Within r²SCAN with spin–orbit coupling, n-type conduction in La2SiO5 (C2/c) is found to have a Seebeck coefficient at 900 K and a carrier concentration of 1e+18 cm⁻³ of -729 μV/K, a Seebeck coefficient at 900 K and a carrier concentration of 1e+19 cm⁻³ of -531 μV/K, a Seebeck coefficient at 900 K and a carrier concentration of 1e+20 cm⁻³ of -335 μV/K and a Seebeck coefficient at 900 K and a carrier concentration of 1e+21 cm⁻³ of -154 μV/K.

Within r²SCAN and HSE06, Gd2W2O9 (P-1) is found to have a static dielectric constant κ of 21.

Within r²SCAN+rVV10, BiGa2Se4 (bismuth gallium selenide) (P4/nnc) is found to have an average phonon frequency of the Bi atoms of 74 cm-1, an average phonon frequency of the Ga atoms of 177 cm-1 and an average phonon frequency of the Se atoms of 145 cm-1.

Within r2SCAN, BaSr2(PO4)2 (R-3m) (remark: without LO-TO splitting) is found to have an ω_max(Γ) of 1047 cm-1.

Na(H3PO4)(HSO4) (P2_1) was studied in r²SCAN and r²SCAN+rVV10, where its ε∞ equals 2.28, its vibrational part of the static dielectric constant equals 2.75, its refractive index (RI) equals 1.51, its optical birefringence equals 0.048, its R (below Eg) equals 0.041 and its electronic polarizability αe equals 11.0 Å³ per formula unit.

Within r²SCAN+rVV10, orthorhombic CuGeO3 (Pmma) (at 300 K) is found to have an a-axis phonon thermal conductivity κph of 5.2 W/(m K), a κ_lat (b axis) of 21 W/(m K) and a phonon thermal conductivity parallel to c of 3.6 W/(m K).

Within r²SCAN with spin–orbit coupling, AgIn3P2Se2 (P-4m2) (remark: The undoped crystal's own electrons and holes change the coefficient by 10 μV/K or more up to 10¹⁸ per cm³ at 600 K and up to 10¹⁹ at 900 K, and the second set's often at heavier doping and lower temperature too. Those values, of which some even have their sign reversed, hang on the gap, and on giving electrons and holes the same relaxation time. r2SCAN usually makes a gap too narrow. HSE06 gives these bands a gap of 0.92 eV) is found to have an intrinsic a-axis conductivity normalised by the relaxation time τ at 300 K of 0.00030 ×10¹⁸ per Ω m s, an intrinsic a-axis conductivity normalised by the relaxation time τ at 600 K of 0.071 ×10¹⁸ per Ω m s, an intrinsic a-axis conductivity normalised by the relaxation time τ at 900 K of 0.53 ×10¹⁸ per Ω m s, a σc/τ (undoped, 300 K) of 0.00023 ×10¹⁸ per Ω m s, a σc/τ (undoped, 600 K) of 0.055 ×10¹⁸ per Ω m s and a σc/τ (undoped, 900 K) of 0.41 ×10¹⁸ per Ω m s.

Within r2SCAN, BeGeP2 (I-42d) (at 300 K) is found to have an a-axis κph within one 100 nm crystallite of 16 W/(m K), a b-axis lattice thermal conductivity of a single 100 nm grain of 16 W/(m K) and a single-grain lattice thermal conductivity κl (c axis, 100 nm grain) of 16 W/(m K).